Calculated properties

- ScMoO4 in Pbcn, at 300 K: r2SCAN+U κ_lat (a axis) 6.2 W/(m K), lattice thermal conductivity κ_l in the b direction 7.0 W/(m K), lattice part of the thermal conductivity along c 6.3 W/(m K)
- Ca3Ga4O9 in Cmm2, at 600 K: r²SCAN lattice thermal conductivity 1.5 W/(m K), k_L (no isotope scattering) 1.5 W/(m K), phonon thermal conductivity for a grain size of 100 nm 1.4 W/(m K), lattice thermal diffusivity 0.51 mm²/s, isochoric heat capacity per unit volume 2.89 MJ/(m³ K), heat-capacity-weighted anharmonic linewidth (% of frequency) 6.9
- orthorhombic CaCuIn2 in Cmcm: r²SCAN u_rms(In) along a at 298 K 0.101 Å, rms displacement of In along the b axis at 298 K 0.107 Å, 298 K rms displacement ⟨u_c²⟩^(1/2) of indium atoms 0.088 Å
- Sr4SbNTe in Cmcm, electrons: r2SCAN with spin–orbit coupling (remark: The undoped crystal's own electrons and holes change the coefficient by 10 μV/K or more up to 10¹⁸ per cm³ at 900 K, and the second set's often at heavier doping and lower temperature too. Those values hang on the gap, and on giving electrons and holes the same relaxation time. r2SCAN usually makes a gap too narrow. HSE06 gives these bands a gap of 1.09 eV) thermoelectric power (TEP) at 600 K with doping of 1e+18 per cubic centimetre -455 μV K⁻¹, thermoelectric power (TEP) at 600 K with doping of 1e+19 per cubic centimetre -263 μV K⁻¹, thermoelectric power (TEP) at 600 K with doping of 1e+20 per cubic centimetre -102 μV K⁻¹
- triclinic Co(VO)2(PO4)2·4H2O in P-1: r2SCAN+U one-dimensional r.m.s. amplitude of vibration of cobalt atoms at 0 K 0.048 Å, one-dimensional r.m.s. amplitude of vibration of vanadium atoms at 0 K 0.038 Å, one-dimensional r.m.s. amplitude of vibration of hydrogen atoms at 0 K 0.140 Å, one-dimensional r.m.s. amplitude of vibration of phosphorus atoms at 0 K 0.041 Å, one-dimensional r.m.s. amplitude of vibration of oxygen atoms at 0 K 0.064 Å
- rhombohedral Mn3CrO6 in R-3, T/K = 600: r2SCAN+U median mean free path Λ of thermal energy carriers 28 nm, median group velocity of heat-carrying phonons 4.1 km/s, median τ_ph (heat carriers) 4.6 ps
- orthorhombic SrZn2O3 in Immm, hole-type charge carriers: HSE06 with spin–orbit coupling thermoelectric power (TEP) at room temperature with doping of 1e+18 per cubic centimetre 647 μV K⁻¹, thermoelectric power (TEP) at room temperature with doping of 1e+19 per cubic centimetre 449 μV K⁻¹, thermoelectric power (TEP) at room temperature with doping of 1e+20 per cubic centimetre 255 μV K⁻¹, thermoelectric power (TEP) at room temperature with doping of 1e+21 per cubic centimetre 83 μV K⁻¹
- tetragonal BaSr2AsN in P4/mmm: HSE06 with spin–orbit coupling intrinsic a-axis conductivity normalised by the relaxation time τ at room temperature 3.1e-05 ×10¹⁸ per Ω m s, intrinsic a-axis conductivity normalised by the relaxation time τ at 600 K 0.013 ×10¹⁸ per Ω m s, intrinsic a-axis conductivity normalised by the relaxation time τ at 900 K 0.14 ×10¹⁸ per Ω m s, σ_c/τ (undoped, 300 K) 0.00019 ×10¹⁸ per Ω m s, σ_c/τ (undoped, 600 K) 0.062 ×10¹⁸ per Ω m s, σ_c/τ (undoped, 900 K) 0.57 ×10¹⁸ per Ω m s